First-principles data

1. KHg₂Tl₂ [I4/mmm]: GGA-PBEsol ωln including spin–orbit interaction 2.8 meV, λL (clean limit, with SOC) 69 nm, ξ0 (clean limit, with SOC) 99 nm, relative width of the superconducting gap distribution on the Fermi surface (SOC included) 39 %, electron–phonon coupling constant times mean square phonon energy, including spin–orbit coupling 26 meV²
2. BaPb [Cmcm]: GGA-PBEsol ωln including spin–orbit interaction 6.5 meV, electron–phonon coupling constant times mean square phonon energy, including spin–orbit coupling 14 meV²